Calculated properties

LaKSe₂ in R-3m, No. 166 / HSE06 hybrid DFT / calculated smallest direct gap 3.456 eV
NiTl₂H₄ in I4/mmm, No. 139 / DFT-LDA (remark: doubtful: it includes the strain energy of another functional's geometry) / formation energy 0.16 eV per atom
GeSiO₄ in Cc, No. 9 / DFT (PBEsol) / formation energy -2.27 eV per atom
chalcopyrite silver gallium ditelluride / DFT-LDA (remark: doubtful: the gap is so narrow that the bands may be inverted) / electron effective mass 0.03 electron masses